With r²SCAN+rVV10, we obtain for RbGaGe$_{2}$S$_{6}$ (P1) an energy of formation of -0.8 eV per atom.